## gas-phase reaction Mo(N(CH3)2)4 + cyclo[CH2SiH2CH2SiH2] → Mo(CH2SiH2CH2SiH2N(CH3)2)(N(CH3)2)3, second reactant: a molecular model of a carbosilane ring of two Si; surface modeled: a low-k organosilicate
ωB97M-V//ωB97X-D3(BJ) results
remark: not checked against measurements
ΔH_rxn at 298 K: -64.0 kJ mol⁻¹
ΔG_r at 1 bar and 100 °C: -6.1 kJ mol⁻¹
ΔG_r at 1 bar and 200 °C: 10.5 kJ mol⁻¹
ΔG_r at 1 bar and 300 °C: 27.1 kJ mol⁻¹
ΔG_r at 1 bar and 400 °C: 43.7 kJ mol⁻¹

## periodic stack of TiO2 and HfO2 (001) layers sharing one rutile lattice, repeat unit of 3 then 3 cation planes, zero applied stress, Pm symmetry, ideal rutile parent-cell axes, a ≤ b
r2SCAN+rVV10 results
remark: not checked against measurements; functionals give different space groups; the cell is polar, so this may be a frozen ferroelectric's response; undoped rutile TiO2 comes out much too soft
P_ion (formal charges): 8.1 μC cm⁻²

## reaction of HF with Si(OH)(SiH3)3 in water to give SiF(SiH3)3 and H2O, undissociated solutes at 1 mol L⁻¹ in pure water, no explicit solvent molecules
ωB97M-V/C-PCM//B3LYP-D4 results
remark: checked against only a few measurements
Gibbs free energy of reaction at 25 °C: -28.6 kJ mol⁻¹

## Si, interstitial gold atom, total magnetic moment 1 μB for q = 0 and 0 μB for q = -1, metastable configuration at q = 0
HSE06 results
remark: one charge is never the lowest (negative U); such energies were too low in their lab check
vertical absorption energy for exciting an electron from the defect at charge -1 to the conduction band: 0.86 eV
photon energy of vertical emission on hole capture at charge -1, if radiative: 0.28 eV

## OH-terminated amorphous SiO2 (4.1 OH nm⁻²), reaction O-[C2H6ClSi]* + HfCl4 → O-HfCl3* + [C2H6ClSi]Cl at a full inhibitor layer of dichlorodimethylsilane (bound by SiMe2Cl2 + H* → SiC2H6Cl* + HCl; 2.8 per nm²), less one molecule per cell,, 1.45 nm² periodic slab, gas held at 10 Pa
transition-state theory on ωB97M-V//r2SCAN+rVV10 results
remark: not checked against measurements; one patch of a glass that a learned potential made; the slab has a lower form; with estimated vibrations
log10 of the surface reaction rate constant relative to the adsorbed state, k in s⁻¹, T = 250 °C: -8.0

## HF-induced splitting of Si(NH2)3-NHSi(CH3)3 (SiCN model cluster) at its Si–N bond with H3O⁺ as co-reactant under aqueous conditions, associative mechanism, 3 additional explicit waters, preformed etchant complex at 1 mol/L
ωB97M-V/SMD//B3LYP-D4 results
remark: this method missed its lab check; probably overstates the barrier, as another protonated group would leave first; ωB97M-V's Si-N barriers are far below those from measured etch rates
ΔG‡ at 25 °C (maximum rise in G from the reactants or any prior minimum): 50.9 kJ mol⁻¹
per-bond log10 TST rate (rate in s⁻¹) for 1 M preassociated etchant at T = 25 °C: 3.9

## Mg-Hf co-doped wurtzite GaN with 8.33% Mg and 8.33% Hf on the cation sites, stress-free, Ga40Mg4Hf4N48 SQS supercell, one configuration
HSE06 results
remark: not checked against measurements
basal-plane static dielectric constant at fixed strain: 9.60
low-frequency dielectric constant for E ∥ c, clamped cell: 11.72

## gaseous GaCl3(OMe2), name: trichloro(dimethyl ether)gallium
ωB97M-V//ωB97X-D3(BJ) results
proportion of Cl 3p character in the vertically ionised molecular orbital: 100 %
RMS radius of the vertically ionized orbital: 2.4 Å